{"compound": "Nb substituting for W in an isolated 2H-WSe2 monolayer biaxially compressed by 2%", "method": "r²SCAN+rVV10", "remark": "depends on the cell's size; a carrier spreads over the cell; not checked against measurements", "formation energy of the neutral defect, referenced to bcc Nb and bcc W [eV]": -0.82}
{"compound": "Br adsorbed on free-standing single-layer 2H-MoS2", "method": "r²SCAN+rVV10", "remark": "not checked against measurements", "formation energy in the neutral charge state (μ_Br from bulk Br) [eV]": 0.76}
{"compound": "Br on Se's site in free-standing monolayer InSe", "method": "rev-vdW-DF2", "remark": "depends on the cell's size; not checked against measurements", "E_form of the neutral defect relative to elemental solid Br and solid Se [eV]": 0.57}
{"compound": "vacancy of W in free-standing monolayer WS2 (2H) under 2% biaxial compression", "method": "rev-vdW-DF2", "remark": "not checked against measurements", "neutral-state formation energy with body-centred cubic tungsten as the reference phase [eV]": 6.57, "defect formation energy in the neutral charge state, W-rich limit [eV]": 6.57, "defect formation energy in the neutral charge state, S-rich limit [eV]": 4.12}
{"compound": "N_S point defect in suspended monolayer 1T-ZrS2", "method": "r²SCAN+rVV10", "remark": "depends on the cell's size; not checked against measurements", "formation energy for q = 0, chemical potentials from N2 gas and α-S [eV]": 1.77}
{"compound": "S_int inside the layer in free-standing Janus WSSe monolayer (2H phase)", "method": "rev-vdW-DF2", "remark": "the same atoms are lower as another defect; not checked against measurements", "charge-neutral formation energy, α-S reference [eV]": 5.01}
{"compound": "In on Te's site in free-standing monolayer 2H-MoTe2", "method": "r²SCAN+rVV10", "remark": "a lower bound, as the guest's own compounds aren't counted; not checked against measurements", "formation energy of the neutral defect (Mo-rich, In from solid In) [eV]": 2.05, "formation energy of the neutral defect (Te-rich, In from solid In) [eV]": 2.38}
{"compound": "Bi_S point defect in suspended monolayer 1T-SnS2", "method": "r²SCAN+rVV10", "remark": "a lower bound, as the guest's own compounds aren't counted; not checked against measurements", "formation energy of the neutral defect (Sn-rich, Bi from solid Bi) [eV]": 1.70, "formation energy of the neutral defect (S-rich, Bi from solid Bi) [eV]": 2.39}
{"compound": "interstitial Ga inside the layer in free-standing monolayer GaS", "method": "DFT-HSE06", "remark": "the same atoms are lower as another defect; not checked against measurements", "formation energy in the neutral charge state (μ_Ga from bulk Ga) [eV]": 3.52, "defect formation energy in the neutral charge state, Ga-rich limit [eV]": 3.52, "defect formation energy in the neutral charge state, S-rich limit [eV]": 5.07}
{"compound": "Mo adsorbed on free-standing single-layer 2H-MoSe2", "method": "r²SCAN+rVV10", "remark": "the same atoms are lower as another defect; not checked against measurements", "neutral-state formation energy with body-centred cubic molybdenum as the reference phase [eV]": 5.02, "defect formation energy in the neutral charge state, Mo-rich limit [eV]": 5.02, "defect formation energy in the neutral charge state, Se-rich limit [eV]": 7.06}
{"compound": "Nb_B in free-standing monolayer h-BN", "method": "DFT-HSE06", "remark": "depends on the cell's size; a lower bound, as the guest's own compounds aren't counted; not checked against measurements", "formation energy at q = 0 under boron-rich conditions with body-centered cubic niobium as the Nb source [eV]": 5.95, "formation energy at q = 0 under nitrogen-rich conditions with body-centered cubic niobium as the Nb source [eV]": 3.28}
{"compound": "N on Se's site in free-standing monolayer SnSe (puckered)", "method": "rev-vdW-DF2", "remark": "a carrier spreads over the cell; not checked against measurements", "neutral defect formation energy referenced to N2 gas and solid Se [eV]": 2.32}
{"compound": "O2 on S's site in free-standing monolayer 1T-PtS2", "method": "rev-vdW-DF2", "remark": "not checked against measurements", "formation energy for q = 0, chemical potentials from O2 gas and α-S [eV]": -0.99}
{"compound": "Ni_ads on free-standing monolayer penta-PdSe2", "method": "DFT-HSE06", "remark": "depends on the cell's size; a hybrid suits the metal reservoir poorly; not checked against measurements", "E_f(q = 0), μ_Ni = μ(fcc Ni) [eV]": 0.70}
{"compound": "N on S's site in free-standing monolayer PdS2 (pentagonal)", "method": "DFT-HSE06", "remark": "a hybrid suits the metal reservoir poorly; a lower bound, as the guest's own compounds aren't counted; not checked against measurements", "energy of formation when neutral, sulfur-rich, taking nitrogen from N2 gas [eV]": 2.38, "energy of formation when neutral, palladium-rich, taking nitrogen from N2 gas [eV]": 1.73}
{"compound": "W_N (inner site) in free-standing monolayer WSi2N4", "method": "rev-vdW-DF2", "remark": "not checked against measurements", "formation energy when neutral (from bcc W and N2 gas) [eV]": 8.12}
{"compound": "Cu_Hf point defect in suspended monolayer 1T-HfS2", "method": "rev-vdW-DF2", "remark": "not checked against measurements", "formation energy when neutral (from fcc Cu and hcp Hf) [eV]": 6.51}
{"compound": "vanadium on Zr's site in free-standing monolayer 1T-ZrSe2", "method": "DFT-HSE06", "remark": "depends on the cell's size; a hybrid suits the metal reservoir poorly; not checked against measurements", "formation energy when neutral (from bcc V and hcp Zr) [eV]": 2.34}
{"compound": "In on Sn's site in free-standing monolayer 1T-SnSe2", "method": "DFT-HSE06", "remark": "not checked against measurements", "neutral formation energy referenced to solid In and α-Sn [eV]": 0.64}
{"compound": "an adatom of Sb on free-standing monolayer 1T-PtSe2", "method": "rev-vdW-DF2", "remark": "depends on the cell's size; not checked against measurements", "formation energy in the neutral charge state (μ_Sb from bulk Sb) [eV]": 1.41}
{"compound": "chlorine substituting for sulfur in a free-standing 2H Janus MoSSe single layer", "method": "DFT-HSE06", "remark": "not checked against measurements", "formation energy for q = 0, chemical potentials from Cl2 gas and α-S [eV]": 1.22}
{"compound": "Ti_ads on free-standing monolayer puckered SnS", "method": "rev-vdW-DF2", "remark": "the same atoms are lower as another defect; depends on the cell's size; not checked against measurements", "ΔHf for q = 0 with hcp Ti as the reservoir [eV]": 2.26}